Calculated properties

crystal; symmetry; case; theory; result
TiTaSi4; C2/m; +0.5% biaxial strain in the (001) plane; DFT-PBEsol; "D(E) averaged from about 0.4 eV below to about 0.4 eV above E_F 0.411 states/eV per atom; E_strain 0.500 meV per atom; average of the two in-plane principal stresses (tension taken as positive) 1.176 GPa"
V₂MoO₈; -; 2D sheet; hybrid DFT (HSE06); theoretical bandgap energy 2.52 eV
β-LiAl; Fd3̄m; ε_biax = -2% in the (111) plane; DFT-PBE; atomic volume 15.6 A^3/atom
Na2AuInP2; P-4m2; -; HSE03; theoretical bandgap energy 0.00 eV